## Hf3VZn8 (space group R3m, No. 160)
r2SCAN meta-GGA results
nearest neighbours (Zn–Zn): 2.54 Å
nearest neighbours (Hf–Zn): 2.94 Å
nearest neighbours (V–Zn): 2.97 Å

## LaRh2GaSi (space group I4mm, No. 107)
r2SCAN meta-GGA results
states at the Fermi level: 0.51 per eV per atom

## Ca3Gd4O9 (space group R3, No. 146)
r2SCAN meta-GGA results
electrons per atom (filled shells, Gd 5d): 1.3
band centre from the valence band top (filled shells, Gd 5d): -2.07 eV
electrons per atom (filled shells, Gd 4f): 7.1
band centre from the valence band top (filled shells, Gd 4f): -1.96 eV
electrons per atom (filled shells, O 2p): 5.0
band centre from the valence band top (filled shells, O 2p): -1.48 eV

## Tl2BeCl4 (space group P21/m, No. 11)
r2SCAN+rVV10 results
mean electron effective mass: 0.52 electron masses

## LaY2AcSe4 (space group P2/m, No. 10)
r2SCAN+rVV10 results
absorption of a small sphere in water (400 to 700 nm): 47 μm²/μm³
absorption of a small sphere in water (700 to 1350 nm): 8.6 μm²/μm³

## HfZrPt2Sn2 (space group Pm, No. 6)
r2SCAN meta-GGA results
distance to the next valence band: 0.00 eV

## C18H20N2NiO4 (space group P-1, No. 2)
r2SCAN+rVV10 shifted to the HSE06 gap results
onset of direct absorption at 1 per μm: 3.62 eV
calculated onset above band gap: 0.37 eV
onset of direct absorption at 10 per μm: 3.73 eV
direct absorption at 589 nm: 0.00 per μm
efficiency of an ideal solar cell 0.5 μm thick by direct absorption: 0.9 %

## dicalcium ruthenate (space group Pbca, No. 61)
r2SCAN meta-GGA results
shear modulus: 50.6 GPa
Young's modulus: 135 GPa
Poisson ratio: 0.34
density: 4.56 g/cm³
hydrostatic bulk modulus: 136 GPa
universal anisotropy index: 1.2

## YFeAl11 (space group C2/m)
r2SCAN meta-GGA results
states at the Fermi level per eV per atom of its element (Y 4d): 0.56
states at the Fermi level per eV per atom of its element (Fe 3d): 0.92
states at the Fermi level per eV per atom of its element (Al 3p): 0.21

## SrGa2Ge2 (space group P-3m1, No. 164)
r2SCAN meta-GGA results
electrons per atom (filled shells, Ga 4s): 1.1
band centre from the Fermi level (filled shells, Ga 4s): -6.96 eV
electrons per atom (filled shells, Ga 4p): 1.9
band centre from the Fermi level (filled shells, Ga 4p): -4.35 eV
electrons per atom (filled shells, Ge 4s): 1.4
band centre from the Fermi level (filled shells, Ge 4s): -8.58 eV

## MgVGe (space group P4/nmm, No. 129)
r2SCAN meta-GGA results
plasma frequency: 0.82 eV
rms Fermi velocity: 2.24 ×10⁵ m/s
resistivity times mean free path: 174 ×10⁻¹⁶ Ω m²
lowest plasma frequency: 0.71 eV
highest plasma frequency: 1.02 eV
resistivity times mean free path along best axis: 114 ×10⁻¹⁶ Ω m²

## Na3Ca2NpSe6 (space group C2/m, No. 12)
r2SCAN+rVV10 results
nearest neighbours (Np–Se): 2.75 Å
nearest neighbours (Ca–Se): 2.94 Å
nearest neighbours (Na–Se): 2.95 Å